Simulation summary

1. adsorbate-free Ru (0001) facet, surface Ru atom (bonded to H and 9 Ru, and to Ge of the adsorbate; 0.1 Å above the adsorbate-free surface's top heavy atom; one of 3 alike) beside reacted GeH4 (split into GeH (on Ru) and 3 × H (on Ru)), surface coverage 0.99 nm⁻²: r²SCAN ΔSCF on r²SCAN+rVV10 geometries (remark: its lab check passed, but had no case like this; other products may be lower) core-level Ru 3d5/2 binding energy (from the Fermi level, calibrated to one measured line) 279.66 eV, core-level Ru 3d5/2 binding-energy shift (relative to the substrate's own line) -0.33 eV, initial-state part of the Ru 3d5/2 shift (relative to the substrate's own line) -0.32 eV, final-state (screening) part of the Ru 3d5/2 shift (relative to the substrate's own line) -0.01 eV